Simulation summary

La2GeSi2 (Cmcm, orthorhombic) was studied in r2SCAN meta-GGA, where its log moment slope with log volume equals -0.35 and its hydrostatic bulk modulus equals 71.9 GPa.
Within r2SCAN meta-GGA, CaCoIr (Imma, orthorhombic) is found to have a log moment slope with log volume of 0.84 and a hydrostatic bulk modulus of 120 GPa.
Within r2SCAN meta-GGA, Ni5Au (Cmmm) is found to have a log moment slope with log volume of 0.82 and a hydrostatic bulk modulus of 202 GPa.
Within r²SCAN+U, AgCoIrF6 (P-31c, trigonal) is found to have a log moment slope with log volume of 0.01 and a hydrostatic bulk modulus of 46.5 GPa.